Relaxed structures from a DFT study of interstitial Al at the Σ5 (310)[001] symmetric tilt grain boundary in rock-salt TiN

They can include metastable forms and reference structures, such as a clean host or a free molecule. Learned potentials proposed many of the starting structures, and made any amorphous part.

A periodic cell (76 N and 76 Ti atoms), relaxed in r2SCAN with the first 16 atoms held:
152
Lattice="4.2322 6.6917 0 -4.2322 6.6917 0 0 0 26.7021" pbc="T T T"
N -2.116 6.313 0.647
N 2.116 6.313 0.647
Ti 0 6.265 0.688
Ti 0 12.957 0.688
Ti -2.116 4.108 1.06
Ti 2.116 4.109 1.06
N 0 4.242 1.181
N 0 10.934 1.181
N 0 0.896 25.522
N 0 7.588 25.522
Ti -2.116 7.455 25.643
Ti 2.116 7.455 25.643
Ti 0 2.919 26.014
Ti 0 9.611 26.014
N -2.116 9.66 26.055
N 2.116 9.659 26.055
Ti 0.001 2.359 2.118
N -2.116 9.013 2.071
N 2.116 9.014 2.074
Ti -0.003 9.051 2.118
N 0 0.3 2.566
Ti -2.116 7.018 2.56
N 0 6.992 2.566
Ti 2.116 7.017 2.557
N -2.116 4.972 3.243
N 2.116 4.971 3.239
Ti -0.001 4.981 3.254
Ti 0.002 11.673 3.254
N 0 2.971 3.977
Ti -2.116 9.679 4.017
N 0.001 9.663 3.977
Ti 2.116 9.682 4.012
Ti -0.005 0.913 4.596
N -2.116 7.634 4.615
Ti 0.006 7.605 4.596
N 2.116 7.638 4.618
Ti -2.116 5.644 5.3
N 0.001 5.623 5.277
Ti 2.117 5.639 5.287
N 0 12.315 5.277
Ti 0.006 3.61 5.93
Ti -0.005 10.302 5.93
N -2.116 3.63 5.959
N 2.117 3.625 5.96
N 0.003 1.609 6.625
Ti -2.115 8.3 6.62
N -0.002 8.301 6.625
Ti 2.117 8.312 6.635
N 2.117 6.283 7.25
N -2.115 6.293 7.26
Ti 0 6.289 7.302
Ti 0.002 12.98 7.302
Ti -2.115 4.281 7.896
Ti 2.117 4.251 7.896
N 0.002 4.285 7.961
N -0.001 10.976 7.961
N -2.115 8.955 8.639
N 2.117 8.972 8.593
Ti 0.017 2.317 8.66
Ti -0.016 9.009 8.66
N -0.003 0.252 9.257
Ti -2.115 6.871 9.25
N 0.004 6.943 9.257
Ti 2.117 6.858 9.255
N 2.117 4.907 9.905
N -2.115 4.959 9.925
Ti 0.054 4.948 10.024
Ti -0.053 11.64 10.024
Ti 2.117 9.749 10.482
N 0.015 2.943 10.674
N -0.013 9.635 10.674
Ti -2.115 9.683 10.709
N 2.117 7.658 11.01
Ti 0.094 0.804 11.177
N -2.115 7.546 11.218
Ti -0.091 7.495 11.177
N -0.124 5.647 12.077
N 0.126 12.338 12.076
Ti -2.115 5.85 12.446
Ti 0.033 3.653 12.576
Ti -0.032 10.344 12.576
N 2.116 3.4 12.699
N -2.115 3.566 12.683
Ti 2.117 8.259 12.697
N -2.116 7.115 14.026
Ti 0.036 0.548 14.123
Ti -0.036 7.24 14.123
N 2.117 7.191 14.236
Ti -2.116 9.349 14.487
N 0.011 2.534 14.665
N -0.01 9.225 14.665
Ti 2.117 9.309 14.977
N 2.116 4.428 15.507
N -2.116 4.49 15.519
Ti 0.019 4.397 15.572
Ti -0.019 11.088 15.572
Ti -2.116 6.403 16.019
N 0.004 6.443 16.035
Ti 2.116 6.389 16.004
N -0.003 13.134 16.035
Ti 0.046 1.742 16.745
N -2.116 8.448 16.726
Ti -0.045 8.434 16.745
N 2.116 8.45 16.782
N 0.004 3.755 17.442
N -0.004 10.446 17.442
Ti 2.116 3.741 17.489
Ti -2.116 3.773 17.504
N -2.116 5.781 18.083
Ti 0.007 5.796 18.064
N 2.116 5.763 18.088
Ti -0.007 12.488 18.064
Ti 2.116 7.764 18.726
N 0.006 1.075 18.755
Ti -2.116 7.746 18.767
N -0.006 7.767 18.755
Ti 0.004 3.076 19.408
N -2.116 9.751 19.438
Ti -0.004 9.768 19.408
N 2.116 9.756 19.452
Ti -2.116 5.068 20.082
N 0.001 5.071 20.082
Ti 2.116 5.061 20.098
N -0.001 11.763 20.082
N -2.116 7.08 20.728
N 2.116 7.084 20.72
Ti -0.003 0.375 20.762
Ti 0.003 7.066 20.762
N 0 2.373 21.422
Ti -2.116 9.089 21.398
N 0 9.065 21.422
Ti 2.116 9.085 21.409
Ti -0.003 4.345 22.094
N -2.116 4.373 22.086
N 2.116 4.372 22.091
Ti 0.003 11.037 22.093
Ti -2.116 6.412 22.688
N 0.001 6.389 22.714
Ti 2.116 6.401 22.69
N -0.001 13.081 22.714
Ti -0.004 1.691 23.431
N -2.116 8.376 23.447
Ti 0.004 8.383 23.432
N 2.116 8.376 23.445
N -0.001 3.691 24.139
Ti 2.116 3.705 24.144
N 0.001 10.383 24.139
Ti -2.115 3.711 24.152
N -2.116 5.707 24.616
Ti 0.002 5.744 24.57
N 2.116 5.705 24.619
Ti 0 12.435 24.57

A slab (1 Al, 76 N and 76 Ti atoms), relaxed in r2SCAN with the first 16 atoms held:
153
Lattice="4.2322 6.6917 0 -4.2322 6.6917 0 0 0 38.44" pbc="T T F"
N 0.003 0.915 18.042
N 0.003 7.607 18.042
Ti -2.112 7.458 18.194
Ti 2.12 7.458 18.194
Ti 0.003 2.938 18.519
Ti 0.003 9.629 18.519
N -2.112 9.674 18.563
N 2.12 9.674 18.563
Ti 0.003 6.246 19.917
N -2.112 6.303 19.872
N 2.12 6.303 19.872
Ti 0.003 12.938 19.917
Ti -2.112 4.098 20.27
Ti 2.12 4.098 20.27
N 0.003 4.231 20.405
N 0.003 10.923 20.405
N -2.112 7.203 6.503
N 2.12 7.203 6.503
Ti 0.004 0.572 6.669
Ti 0.004 7.264 6.669
N 0.004 2.414 7.16
N 0.004 9.106 7.16
Ti -2.112 9.064 7.354
Ti 2.12 9.064 7.354
N -2.112 4.347 7.852
N 2.12 4.347 7.852
Ti 0.004 4.265 7.984
Ti 0.004 10.957 7.984
Ti -2.112 6.265 8.377
Ti 2.12 6.265 8.377
N 0.004 6.375 8.446
N 0.004 13.067 8.446
Ti 0.004 1.685 9.226
N -2.112 8.386 9.197
Ti 0.004 8.377 9.226
N 2.12 8.386 9.197
N 0.004 3.708 9.877
N 0.004 10.4 9.877
Ti -2.112 3.732 9.96
Ti 2.12 3.732 9.96
N -2.112 5.728 10.499
N 2.12 5.728 10.499
Ti 0.004 5.756 10.461
Ti 0.004 12.448 10.461
N 0.004 1.026 11.226
Ti -2.112 7.702 11.182
N 0.004 7.717 11.226
Ti 2.12 7.702 11.182
Ti 0.004 3.048 11.862
N -2.112 9.721 11.891
Ti 0.004 9.739 11.862
N 2.12 9.721 11.891
Ti -2.112 5.043 12.544
N 0.004 5.047 12.533
Ti 2.12 5.043 12.544
N 0.004 11.738 12.533
Ti 0.004 0.349 13.23
Ti 0.004 7.04 13.23
N -2.112 7.066 13.181
N 2.12 7.066 13.181
N 0.004 2.362 13.887
Ti -2.113 9.08 13.857
N 0.004 9.053 13.887
Ti 2.12 9.08 13.857
Ti 0.004 4.337 14.578
N -2.113 4.369 14.557
N 2.12 4.369 14.557
Ti 0.004 11.028 14.578
Ti -2.112 6.409 15.169
N 0.004 6.386 15.193
Ti 2.12 6.409 15.169
N 0.004 13.078 15.193
Ti 0.004 1.702 15.905
N -2.113 8.387 15.917
Ti 0.003 8.393 15.905
N 2.12 8.387 15.917
Ti -2.113 3.708 16.633
N 0.004 3.7 16.632
Ti 2.12 3.708 16.633
N 0.004 10.392 16.632
N -2.113 5.725 17.108
N 2.12 5.726 17.108
Ti 0.004 5.761 17.064
Ti 0.003 12.453 17.064
N -2.113 9.036 21.326
N 2.119 9.036 21.326
Ti 0.002 2.383 21.378
Ti 0.003 9.074 21.378
N 0.003 0.323 21.804
Ti -2.113 7.027 21.802
N 0.002 7.014 21.804
Ti 2.119 7.025 21.806
N -2.114 5.008 22.516
Ti 0.001 5.016 22.537
N 2.118 5.008 22.515
Ti 0.003 11.708 22.537
N 0.002 3.008 23.245
N 0.002 9.7 23.245
Ti -2.114 9.723 23.266
Ti 2.118 9.715 23.272
Ti 0.007 0.958 23.86
Ti -0.003 7.65 23.86
N -2.114 7.681 23.884
N 2.118 7.681 23.881
N 0.001 5.674 24.549
N 0.002 12.366 24.549
Ti -2.114 5.697 24.574
Ti 2.118 5.706 24.58
Ti -0.003 3.662 25.207
Ti 0.006 10.354 25.207
N -2.115 3.687 25.256
N 2.118 3.687 25.251
N -0.002 1.664 25.902
Ti -2.115 8.356 25.911
N 0.004 8.355 25.902
Ti 2.117 8.354 25.896
N -2.115 6.345 26.561
N 2.117 6.345 26.55
Ti -0.002 6.354 26.574
Ti 0.004 13.046 26.574
N 0 4.337 27.212
Ti 2.117 4.334 27.239
N 0.002 11.029 27.212
Ti -2.115 4.338 27.251
N -2.115 9.035 27.894
N 2.117 9.03 27.925
Ti -0.011 2.365 27.969
Ti 0.013 9.056 27.969
Ti 2.117 7.02 28.498
Ti -2.115 7.057 28.527
N 0.003 0.338 28.579
N -0.002 7.03 28.579
Ti -0.02 5.013 29.216
N 2.116 5.005 29.244
Ti 0.021 11.704 29.216
N -2.116 5.014 29.251
Ti -2.116 9.644 29.883
N -0.008 2.993 29.956
Ti 2.117 9.574 30.007
N 0.009 9.684 29.956
Ti -0.025 0.883 30.544
Ti 0.026 7.575 30.544
N 2.116 7.63 30.588
N -2.116 7.714 30.604
Ti 2.116 5.628 31.119
Ti -2.116 5.677 31.129
N 0.009 5.682 31.283
N -0.008 12.373 31.283
Ti -0.057 3.786 31.756
Ti 0.058 10.478 31.756
N 2.116 3.73 31.904
N -2.116 3.783 31.892
Al -2.116 8.578 32.472

A slab (76 N and 76 Ti atoms), relaxed in r2SCAN with the first 16 atoms held:
152
Lattice="4.2322 6.6917 0 -4.2322 6.6917 0 0 0 38.44" pbc="T T F"
N 0.003 0.915 18.042
N 0.003 7.607 18.042
Ti -2.112 7.458 18.194
Ti 2.12 7.458 18.194
Ti 0.003 2.938 18.519
Ti 0.003 9.629 18.519
N -2.112 9.674 18.563
N 2.12 9.674 18.563
Ti 0.003 6.246 19.917
N -2.112 6.303 19.872
N 2.12 6.303 19.872
Ti 0.003 12.938 19.917
Ti -2.112 4.098 20.27
Ti 2.12 4.098 20.27
N 0.003 4.231 20.405
N 0.003 10.923 20.405
N -2.113 7.2 6.501
N 2.12 7.2 6.501
Ti 0.004 0.57 6.668
Ti 0.003 7.261 6.668
N 0.004 2.412 7.158
N 0.004 9.103 7.158
Ti -2.113 9.062 7.352
Ti 2.12 9.062 7.352
N -2.113 4.345 7.85
N 2.12 4.345 7.85
Ti 0.004 4.263 7.982
Ti 0.004 10.955 7.982
Ti -2.113 6.263 8.375
Ti 2.12 6.263 8.375
N 0.004 6.373 8.445
N 0.003 13.065 8.445
Ti 0.003 1.683 9.225
N -2.113 8.384 9.196
Ti 0.003 8.375 9.225
N 2.12 8.384 9.196
N 0.003 3.706 9.875
N 0.004 10.398 9.875
Ti -2.113 3.731 9.959
Ti 2.12 3.731 9.959
N -2.113 5.726 10.498
N 2.12 5.726 10.498
Ti 0.003 5.754 10.46
Ti 0.004 12.446 10.46
N 0.003 1.024 11.225
Ti -2.113 7.7 11.18
N 0.003 7.715 11.225
Ti 2.12 7.7 11.18
Ti 0.004 3.046 11.86
N -2.113 9.719 11.89
Ti 0.004 9.738 11.86
N 2.12 9.719 11.89
Ti -2.113 5.041 12.543
N 0.004 5.045 12.532
Ti 2.12 5.041 12.543
N 0.003 11.736 12.532
Ti 0.004 0.347 13.229
Ti 0.003 7.039 13.229
N -2.113 7.064 13.18
N 2.12 7.064 13.18
N 0.004 2.36 13.886
Ti -2.113 9.079 13.856
N 0.004 9.052 13.886
Ti 2.12 9.079 13.856
Ti 0.003 4.335 14.578
N -2.113 4.368 14.556
N 2.12 4.368 14.556
Ti 0.003 11.027 14.578
Ti -2.113 6.408 15.168
N 0.004 6.386 15.192
Ti 2.119 6.408 15.168
N 0.004 13.077 15.192
Ti 0.003 1.701 15.904
N -2.113 8.387 15.916
Ti 0.004 8.393 15.904
N 2.12 8.387 15.916
Ti -2.113 3.707 16.632
N 0.004 3.7 16.631
Ti 2.12 3.707 16.632
N 0.003 10.391 16.631
N -2.113 5.725 17.108
N 2.12 5.725 17.108
Ti 0.004 5.761 17.063
Ti 0.003 12.453 17.063
N -2.113 9.033 21.325
N 2.119 9.034 21.325
Ti 0.003 2.38 21.377
Ti 0.003 9.072 21.377
N 0.003 0.319 21.804
Ti -2.113 7.023 21.808
N 0.003 7.01 21.804
Ti 2.119 7.023 21.807
N -2.113 5.003 22.516
Ti 0.003 5.009 22.53
N 2.119 5.003 22.517
Ti 0.003 11.701 22.53
N 0.003 3.003 23.245
N 0.003 9.694 23.245
Ti -2.113 9.714 23.27
Ti 2.119 9.714 23.27
Ti 0.002 0.952 23.858
Ti 0.003 7.644 23.858
N -2.114 7.675 23.881
N 2.119 7.675 23.881
Ti -2.114 5.693 24.578
N 0.002 5.667 24.55
Ti 2.119 5.693 24.578
N 0.002 12.359 24.55
Ti 0.002 3.653 25.207
Ti 0.002 10.345 25.207
N -2.114 3.679 25.256
N 2.118 3.679 25.256
N 0.002 1.659 25.905
Ti -2.114 8.346 25.892
Ti 2.118 8.346 25.892
N 0.002 8.351 25.905
N -2.114 6.332 26.545
N 2.118 6.332 26.545
Ti 0.002 6.351 26.576
Ti 0.002 13.043 26.576
N 0.002 4.328 27.211
N 0.002 11.02 27.211
Ti -2.114 4.313 27.255
Ti 2.118 4.313 27.256
N -2.114 9.031 27.938
N 2.118 9.031 27.938
Ti 0.002 2.367 27.976
Ti 0.002 9.058 27.976
Ti -2.114 7.035 28.477
Ti 2.118 7.035 28.477
N 0.002 0.319 28.561
N 0.002 7.011 28.561
N -2.114 4.996 29.24
Ti 0.002 4.987 29.21
N 2.118 4.996 29.24
Ti 0.001 11.679 29.21
N 0.002 2.985 29.991
N 0.002 9.677 29.991
Ti -2.115 9.566 30.061
Ti 2.118 9.566 30.061
Ti 0.002 0.875 30.454
Ti 0.002 7.566 30.454
N -2.115 7.648 30.586
N 2.118 7.648 30.586
Ti -2.115 5.673 31.084
Ti 2.118 5.673 31.083
N 0.002 5.715 31.277
N 0.001 12.406 31.277
Ti 0.001 3.873 31.768
Ti 0.001 10.565 31.768
N -2.115 3.812 31.934
N 2.118 3.812 31.934
